DFT results

With PET-MAD-S 1.6 (machine-learned potential), we obtain for orthorhombic ordered Zr0.125Ti0.875Si (Pmmm, No. 47) (remark: without LO-TO splitting) a maximum zone-center phonon frequency (no LO-TO splitting) of 396 1/cm. With PET-OMAD-S (machine-learned potential), we obtain for In4P3Sb (R3m) (remark: without LO-TO splitting) a maximum zone-center phonon frequency (no LO-TO splitting) of 317 1/cm. Calculations on rhombohedral ordered Hf0.25Zr0.5Ti0.25Se2 (R3m, No. 160) with DFT (PBEsol) yield a ΔEf of -1.00 eV per atom. Calculations on tetragonal TiBaO3 ((001) biaxial strain, ε = -1%) with DFT (PBEsol) yield a lowest Γ-point phonon frequency excluding acoustic modes (imaginary reported as negative) of 97.74 1/cm, a relative permittivity εr (electronic contribution, averaged over directions) of 6.152, a static refractive index n(0) averaged over directions of 2.480 and a birefringence (ne − no) of -0.167. Experimentally, unstrained TiBaO3 (P4mm) has an electronic permittivity of 5.76 (approximate, square of visible refractive index 2.4) and a size of the birefringence of 0.064 (single crystal, at 600 nm). Experimentally, unstrained TiBaO3 (perovskite, P4mm) has a refractive index of 2.4.